Calculated properties

formula & symmetry & measured & functional & incompressibility [GPa] \\
\hline
Au$_{5}$Li$_{2}$ & C2/m & - & PET-OMAD-S (machine-learned potential) & 95 \\
NiCeAs & P6$_{3}$/mmc & - & PBEsol & 116 \\
HfZr2Ti3N6 & C2/m & - & PET-OMAD-S (machine-learned potential) & 263 \\
CdHgZn3S5 & R3m & - & PBEsol & 69 \\
Sn$_{8}$AuPd & C222 & - & PET-MAD-S 1.6 (machine-learned potential) & 54 \\
AgIn$_{5}$Li$_{2}$ & I4/mmm & - & PBEsol & 48 \\
Zn$_{2}$Hg$_{3}$SeTe$_{4}$ & Cm & - & PBE & 39 \\
ZnCdGeS$_{4}$ & Imma & - & PBE & 67 \\
Co$_{2}$VTiSi$_{2}$ & P2$_{1}$/m & - & PET-OMat-S (machine-learned potential) & 188 \\
ordered Sb$_{2}$Se$_{1.5}$Te$_{1.5}$ & C2/m & - & PET-OMat-S (machine-learned potential) & 18 \\
W$_{3}$MoTaY & R3m & - & MACE-MPA-0 (machine-learned potential) & 207 \\
CsRbCaZnBr6 & F-43m & - & PET-MAD-S 1.6 (machine-learned potential) & 26 \\
VTiTa$_{2}$O$_{8}$ & Cm & - & SevenNet-l3i5 (machine-learned potential) & 154 \\
SnHfS$_{2}$Se$_{2}$ & P2/m & - & PBE+D3(BJ) & 36 \\
Ni$_{2}$PdPtSi$_{3}$Ge & Pm & - & MACE-MPA-0 (machine-learned potential) & 157 \\
TaScO$_{4}$ & I4$_{1}$md & - & MACE-MPA-0 (machine-learned potential) & 192 \\
Y2Sc4AlGaN8 & Cmmm & - & PET-OMAD-S (machine-learned potential) & 190 \\
InGaAl2Sb4 & I-42m & - & PBE & 46 \\
AlTa$_{2}$TiC$_{2}$ & P3m1 & - & PET-MAD-S 1.6 (machine-learned potential) & 149 \\
Hf2CO & R-3m & - & MACE-MPA-0 (machine-learned potential) & 213 \\
zinc-blende CdTe & - & bulk modulus = 42.4 GPa (zincblende) & PBEsol & 41 \\
Mg3SnSi2N6 & P31m & - & PBE & 139 \\
SnZnO$_{3}$ & C2/m & - & PBEsol & 59 \\
Sn2GeW3O15 & Cm & - & SevenNet-l3i5 (machine-learned potential) & 143 \\
Al$_{4}$BSb$_{3}$As$_{2}$ & Cm & - & SevenNet-0 (machine-learned potential) & 62 \\
GaInAlPSb$_{2}$ & C222$_{1}$ & - & PET-MAD-S 1.6 (machine-learned potential) & 54 \\
ordered Al$_{0.5}$In$_{0.5}$N & P$\bar{4}$m2 & - & PBEsol & 166 \\
W$_{3}$Nb & Fm$\bar{3}$m & - & PBE & 270 \\
NbTa$_{3}$Si$_{4}$C$_{8}$ & I$\bar{4}$m2 & - & PET-OMat-S (machine-learned potential) & 187 \\
Sn$_{2}$KRbO$_{3}$ & R$\bar{3}$m & - & PBE & 26 \\
CdHgZnTe3 & Imm2 & - & Stillinger-Weber (force field) & 46 \\
CoCu & P-6m2 & - & MACE-MPA-0 (machine-learned potential) & 162 \\